DFT results

compound, method, result
Co(CH3N(CH2)CH2CH2N(CH3)CH3) adsorbed on Si-terminated CoSi2(111), rev-vdW-DF2, "smallest bond length between Co of the adsorbate and Si of the surface 2.31 Å; d_min(Co_ads-Co_surf) 2.59 Å; smallest bond length between N of the adsorbate and Si of the surface 2.29 Å; Co–C bond length in the adsorbate 1.95 Å; Co–N bond length in the adsorbate 1.99 Å; r_max(C–N), adsorbate-internal bonds 1.50 Å"
cobalt–CH3C(O)CHC(CH2)O fragment on the Co/Si-terminated CoSi(100) surface, rev-vdW-DF2, "smallest bond length between Co of the adsorbate and Si of the surface 2.18 Å; d_min(Co_ads-Co_surf) 2.55 Å; smallest bond length between C of the adsorbate and Si of the surface 1.99 Å; smallest bond length between C of the adsorbate and Co of the surface 2.13 Å; length of the longest C-C bond within the adsorbed species 1.50 Å; r_max(Co–O), adsorbate-internal bonds 1.97 Å"